{"compound": "Fe2InO4", "space_group": "C2/m", "method": "r2SCAN+U", "V/N [A^3/atom]": 12.0}
{"compound": "Ba3Sn2", "space_group": "P43212", "system": "barium vacancy, 4a (0.18, 0.18, 0), allowed μi giving the lowest defect ΔHf", "method": "r2SCAN with HSE06 band edges", "E_form (EF at midgap) [eV]": 1.06}
{"compound": "TlF3(031) surface", "space_group": "Pnma", "system": "0.5 F (out of 2 F) termination above a half layer of F, 0.5 F (out of 2 F), a half layer of Tl, a half layer of Tl, 1.5 F (out of 2 F), a half layer of F, F, 1.5 F (out of 2 F) and Tl", "method": "DFT (r2SCAN)", "filled surface-state level above Ev [eV]": 0.65, "mean tensile surface stress (τ11 + τ22)/2 [N/m]": 0.3}
{"compound": "ordered Ga0.25Al0.75As", "space_group": "P-43m", "system": "hydrogen interstitial defect, growth conditions giving the lowest defect formation energy", "method": "r2SCAN with HSE06 band edges", "E_form (EF at midgap) [eV]": 2.06}
{"compound": "MgAs2", "space_group": "I4122", "system": "tellurium dopant on an arsenic site, growth conditions giving the lowest defect formation energy", "method": "r2SCAN with HSE06 band edges", "E_form (EF at midgap) [eV]": 0.99}
{"compound": "Ba2GeTe2S2(10-1) surface", "space_group": "P21/m", "system": "Ba termination above Te and 2 S", "method": "r2SCAN+rVV10", "γ_surf [J m⁻²]": 0.33}
{"compound": "Bi2OS2", "space_group": "C2/m", "method": "r2SCAN+rVV10", "monolayer electron affinity [eV]": 3.25, "monolayer thickness t (top to bottom atomic plane) [Å]": 3.43, "bulk interlayer spacing [Å]": 5.37, "shortest interlayer contact distance d_min [Å]": 3.49}
{"compound": "UFe2Si2", "space_group": "I4/mmm", "system": "(101) surface, ending in half a plane of U over Fe", "method": "DFT (r2SCAN)", "outward displacement of the outermost U atoms relative to the slab centre [Å]": -0.27}